With r2SCAN, we obtain for O_i at the Σ5 (310)[001] STGB in fcc Cu (one oxygen atom for every 0.20 nm² of grain boundary, elongated normal to it at 0 K with transverse dimensions constrained, 40-site bicrystal of least width 3.6 Å, boundaries separated by 12 Å, strain based on the clean bicrystal's length, positive values tensile) (remark: a rearranged structure's, as it has already given way in part) a normal stress under 15% tensile strain of 9.9 GPa, a normal stress under 18% tensile strain of 10.6 GPa, a normal stress under 21% tensile strain of 11.8 GPa and a normal stress under 21.75% tensile strain of 12.2 GPa.